First-principles data

formula	system	method	remark	result
otherwise clean pseudomorphic Si₀.₅Ge₀.₅(001)-2×1 on Si (−2.0% in-plane strain)	reaction H* + H* → H2(g) (recombinative desorption) at neighbouring atoms of two dimers in one row (Si-H and Si-H), slab model with a 2.36 nm² lateral cell	r2SCAN+rVV10	one random arrangement of the alloy	H-H distance at the transition state (a bond that the reaction forms) 0.85 Å; Si-H distance at the transition state (a bond that the reaction breaks, shorter of two) 2.05 Å; Si-H distance at the transition state (a bond that the reaction breaks, longer of two) 2.08 Å; lower bound on the transition state's imaginary frequency 607 cm-1
methyl-terminated amorphous SiO₂ with residual OH (2.8 Si-CH₃ and 1.4 OH per nm²), a model of SiOCH	reaction O-H* + Ge2H6 → O-GeH2(GeH3)* + H2, 1.45 nm² of surface per supercell	r2SCAN+rVV10	one patch of a glass that a learned potential made; the slab may have a lower form	H-H distance at the transition state (a bond that the reaction forms) 1.03 Å; Ge-O distance at the transition state (a bond that the reaction forms) 2.11 Å; O-H distance at the transition state (a bond that the reaction breaks) 1.19 Å; Ge-H distance at the transition state (a bond that the reaction breaks) 1.86 Å; lower bound on the transition state's imaginary frequency 1284 cm-1; zero-point correction to the transition-state energy (relative to the separated reactants) -0.09 eV
silicon (110) passivated with hydrogen except at the sites involved	reaction AsH2* + H* → AsH* + H2(g) (elimination from an adsorbed fragment; the group's H leaves with the other site's H) at two bonded surface atoms (Si-AsH2 and Si-H), simulation box cross-sectional area: 1.25 nm2	r2SCAN+rVV10	-	H-H distance at the transition state (a bond that the reaction forms) 0.79 Å; As-H distance at the transition state (a bond that the reaction breaks) 2.44 Å; Si-H distance at the transition state (a bond that the reaction breaks) 2.33 Å; lower bound on the transition state's imaginary frequency 318 cm-1
Ge(001)-(2×1) with all other surface sites capped by H	reaction GeH3* → GeH* + H2(g) (elimination from an adsorbed fragment; the group's H leaves with one of its own H atoms) at the two atoms of one dimer (Ge-GeH3 and Ge-H), slab model with a 2.56 nm² lateral cell	r2SCAN+rVV10	the surface rearranged as it relaxed	H-H distance at the transition state (a bond that the reaction forms) 1.23 Å; Ge-H distance at the transition state (a bond that the reaction breaks, shorter of two) 1.64 Å; Ge-H distance at the transition state (a bond that the reaction breaks, longer of two) 1.76 Å; lower bound on the transition state's imaginary frequency 934 cm-1
otherwise clean Si₀.₂₅Ge₀.₇₅(001) 2×1 surface	reaction H* + H* → H2(g) (recombinative desorption) at the two atoms of one dimer (Si-H and Si-H), slab model with a 2.51 nm² lateral cell	r2SCAN+rVV10	one random arrangement of the alloy	H-H distance at the transition state (a bond that the reaction forms) 0.99 Å; Si-H distance at the transition state (a bond that the reaction breaks, shorter of two) 1.66 Å; Si-H distance at the transition state (a bond that the reaction breaks, longer of two) 2.02 Å; lower bound on the transition state's imaginary frequency 886 cm-1
GaP (001) (2x4 mixed-dimer reconstruction, otherwise clean)	reaction H* + H* → H2(g) (recombinative desorption) at the two atoms of one dimer (Ga-H and P-H), slab model with a 2.36 nm² lateral cell	r2SCAN+rVV10	the surface rearranged as it relaxed	H-H distance at the transition state (a bond that the reaction forms) 1.11 Å; Ga-H distance at the transition state (a bond that the reaction breaks) 1.71 Å; P-H distance at the transition state (a bond that the reaction breaks) 1.71 Å; lower bound on the transition state's imaginary frequency 1135 cm-1
amorphous Al2O3 with 7.2 OH per nm²	reaction O-H* + Si2H6 → O-SiH2(SiH3)* + H2, 1.11 nm² cell	r2SCAN+rVV10	one patch of a glass that a learned potential made; the slab has a lower form	H-H distance at the transition state (a bond that the reaction forms) 0.96 Å; Si-O distance at the transition state (a bond that the reaction forms) 1.76 Å; O-H distance at the transition state (a bond that the reaction breaks) 1.26 Å; Si-H distance at the transition state (a bond that the reaction breaks) 1.88 Å; lower bound on the transition state's imaginary frequency 570 cm-1
otherwise H-passivated 4H-SiC(0001) surface with bilayer-high steps	reaction SiH3* + H* → SiH2* + H2(g) (elimination from an adsorbed fragment; the group's H leaves with the other site's H, and its Si atom bonds to that site) at an atom of a step's edge and the lower terrace's nearest (C-SiH3 and Si-H), slab model with a 2.62 nm² lateral cell	r2SCAN+rVV10	-	H-H distance at the transition state (a bond that the reaction forms) 0.98 Å; Si-Si distance at the transition state (a bond that the reaction forms) 3.07 Å; Si-H distance at the transition state (a bond that the reaction breaks, shorter of two) 1.72 Å; Si-H distance at the transition state (a bond that the reaction breaks, longer of two) 2.11 Å; lower bound on the transition state's imaginary frequency 1305 cm-1
otherwise clean Si0.75Ge0.25(001)-2×1	reaction H* + H* → H2(g) (recombinative desorption) at neighbouring atoms of two dimers in one row (Si-H and Si-H), 2.41 nm² cell	r2SCAN+rVV10	one random arrangement of the alloy	H-H distance at the transition state (a bond that the reaction forms) 0.89 Å; Si-H distance at the transition state (a bond that the reaction breaks, shorter of two) 1.93 Å; Si-H distance at the transition state (a bond that the reaction breaks, longer of two) 2.02 Å; lower bound on the transition state's imaginary frequency 308 cm-1
β-Si₃N₄(0001) functionalized with 6.0 NH₂ and 6.0 NH per square nanometer	reaction N-H* + SiH2(NHtBu)2 → N-SiH(NHtBu)2* + H2 (first ligand exchange), simulation box cross-sectional area: 1.50 nm2	r2SCAN+rVV10	-	H-H distance at the transition state (a bond that the reaction forms) 1.10 Å; Si-N distance at the transition state (a bond that the reaction forms) 1.84 Å; N-H distance at the transition state (a bond that the reaction breaks) 1.25 Å; Si-H distance at the transition state (a bond that the reaction breaks) 1.91 Å; lower bound on the transition state's imaginary frequency 1247 cm-1